Simulation summary

amorphous Al2O3 with 7.2×10¹⁴ OH/cm², reaction [C8H17S]* + Mo(CO)6 → [C8H17S]Mo(CO)5* + CO at a full inhibitor layer of 1-octanethiol (bound by OctSH + OH* → C8H17S* + H2O; 4.5 per nm²), less one molecule per cell,, surface cell area 1.11 nm², p = 10 Pa by transition-state theory on HSE06-D3(BJ)//r2SCAN+rVV10 (remark: not checked against measurements; an unconfirmed saddle; one patch of a glass that a learned potential made; the slab has a lower form; with estimated vibrations) -> log10(net TOF / s⁻¹) at 150 °C, without competing reactions -27.9, log10(net TOF / s⁻¹) at 250 °C, without competing reactions -22.7, log10(net TOF / s⁻¹) at 350 °C, without competing reactions -19.0
(2×1) Si(100) with F on every dimer atom, one each, etch step (*Si)SiF3 + HF(g) → *SiH + SiF4(g) (HF breaking the last Si-Si back bond; once the site has reacted with 2 F2), simulation cell with a 1.18 nm² cross-section parallel to the surface by rev-vdW-DF2//r2SCAN+rVV10 (remark: not checked against measurements) -> energy of adsorption before the reaction step (negative if bound) -0.20 eV, reaction energy ΔE = E(separated products) − E(separated reactants) -1.47 eV, E(adsorbed products) − E(separated reactants) -1.77 eV, energy change on desorption of the gaseous product 0.29 eV
one iridium atom on free-standing monolayer 1H-WSe2 with oxygen in place of one selenium of the upper face, at the site with the largest binding energy by r2SCAN+rVV10 -> r_min(Ir–Se) 2.40 angstrom
O adatom on free-standing monolayer GaTe by HSE06 -> most stable charge state for E_F at midgap 0.00 e, only stable charge state 0.00 e
α-Ga2O3 in R-3c, Ta on Ga's site, charge +2, no free-carrier scattering, 1e20 defects/cm³ by HSE06 (partly with r2SCAN force constants) + T-matrix and Boltzmann transport (remark: the same calculation in r2SCAN missed its lab check on dopants that give free carriers; the defect's scattering is probably a little low) -> ⟨τ_ph-def⁻¹⟩ at 1.5 THz 2.7 ns⁻¹, ⟨τ_ph-def⁻¹⟩ at 2 THz 15 ns⁻¹, ⟨τ_ph-def⁻¹⟩ at 3 THz 180 ns⁻¹, ⟨τ_ph-def⁻¹⟩ at 4 THz 100 ns⁻¹, ⟨τ_ph-def⁻¹⟩ at 6 THz 99 ns⁻¹, ⟨τ_ph-def⁻¹⟩ at 8 THz 150 ns⁻¹
octafluorocyclobutane adsorbed on hydroxylated hexagonal La2O3(0001), with 10.0 OH per nm², non-dissociative adsorption, θ = 0.83 nm⁻² by RPBE-D3//r2SCAN+rVV10 (remark: not checked against measurements; one of several forms of this termination; the surface is metastable, as it has a lower form; a bond of the surface opens) -> adsorbate binding energy E_b (more negative = stronger binding) -0.29 eV
clean ruthenium (0001) surface, reaction RuCpEt(CO)2 → Ru(C5H5)Et(CO)* + CO* (RuCpEt(CO)2 = dicarbonyl(cyclopentadienyl)(ethyl)ruthenium) at a full inhibitor layer of acetic acid (bound by AcOH → C2H3O2* + ½ H2; 7.6 per nm²), cell footprint 1.57 nm² by rev-vdW-DF2//r2SCAN+rVV10 (remark: not checked against measurements; a surface atom is drawn up, over an unknown barrier; the top may be a constrained point on the way into the layer) -> transition-state energy relative to the separated reactants 4.84 eV, inhibitor-induced shift in transition-state energy (inhibited minus uninhibited surface, each at its best site) 7.49 eV
3R-ZrCl2 in R3m by rev-vdW-DF2 (remark: not checked against measurements) -> E_f -1.88 eV/atom; vs expt.: ZrCl2 (phase not stated): formation enthalpy -120 kcal/mol, or -1.73 eV/atom (single crystal, 298.15 K)